DFT results

We ran PBEsol on the Sc-Ni-Zn-In compound Sc3Ni6Zn2In in Immm, #71 and found that its formation energy from the elements is -0.43 eV/atom.
We ran r2SCAN on the Cs-Li-Bi compound Cs3Li3Bi2 in R-3m, #166 (remark: without LO-TO splitting) and found that its ω_max(Γ) is 421 1/cm.
We ran r2SCAN on the Sc-Mg compound Sc2Mg in Cmcm, #63 and found that its unit-cell edge length a is 3.428 angstrom, its unit cell dimension b is 16.27 angstrom, its unit cell dimension c is 5.137 angstrom, its theoretical density is 2.648 g/cm^3, its mean nearest-neighbour distance is 3.143 angstrom and its mean nearest-neighbour (NN) distance of magnesium for a coordination number of 12 is 3.227 angstrom.
We ran PBEsol on Sc3Sb2Se in Immm, #71 and found that its DOS near EF (about ±0.2 eV) is 0.373 states/eV per atom, its Voigt–Reuss–Hill shear modulus is 44.10 GPa, its isotropic Young's modulus in the Voigt–Reuss–Hill (VRH) scheme is 111.0 GPa, its Poisson's ratio (Voigt–Reuss–Hill average) is 0.259, its vL (polycrystal) is 4.945 km/s and its transverse elastic wave velocity in the polycrystal is 2.821 km/s.
We ran LDA+SOC on FrCdICl2 in P4/mmm, #123 and found that its conduction-band effective mass is 0.16 mₑ.
When the magnesium zirconium oxide Mg2ZrO4 in Imma, #74 is calculated with r2SCAN, the conduction-band effective mass is 1.21 mₑ.
We ran r2SCAN-L on Ge5Si in P3m1, #156 (ε_[0001] = -0.8%, uniaxial) and found that its energy relative to the unstrained structure is 1.015 meV atom⁻¹ and its axial stress under uniaxial loading (tensile positive) is -1.115 GPa.
When the Zr-Mo-Al-Ga compound Zr4Mo4Al3Ga in Amm2, #38 is calculated with PET-OMat-S (machine-learned potential), the lowest zone-center optical phonon frequency (negative if imaginary) is 52.97 1/cm.
We ran r2SCAN on Na4Br2IClF4 in Amm2, #38 and found that its theoretical density is 3.326 g/cm^3, its mean nearest-neighbour distance is 2.297 angstrom, its unit-cell edge length a is 4.693 angstrom, its unit cell dimension b is 4.678 angstrom, its unit cell dimension c is 22.30 angstrom and its mean Na-site bond distance (CN = 5) is 2.332 angstrom.
We ran PBEsol on the cesium gold iodide Cs3Au2I in Immm, #71 and found that its formation energy from the elements is -0.64 eV/atom.
We ran r2SCAN on Cd8Se3Te5 in P3m1, #156 and found that its theoretical density is 5.614 g/cm^3, its mean nearest-neighbour distance is 2.736 angstrom, its unit-cell edge length a is 4.524 angstrom, its unit cell dimension c is 29.60 angstrom and its mean Cd-site bond distance (CN = 4) is 2.774 angstrom.
We ran r2SCAN+D3(BJ) on Sc4GaN5 in R-3m and found that its formation energy from the elements is -1.86 eV/atom.